* Cu5Au2Al2 (space group #12): DFT (r2SCAN) dNN(Cu–Cu) 2.39 Å, dNN(Cu–Al) 2.45 Å, dNN(Cu–Au) 2.57 Å
* La4RuCl5 (space group #12): r2SCAN+rVV10 dNN(La–Ru) 2.55 Å, dNN(La–Cl) 2.88 Å
* CrUF6 (space group #12): r2SCAN+U dNN(Cr–F) 1.99 Å, dNN(U–F) 2.14 Å
* K5Te3 (space group #87): r2SCAN+rVV10 dNN(Te–Te) 2.81 Å, dNN(K–K) 3.19 Å, dNN(K–Te) 3.40 Å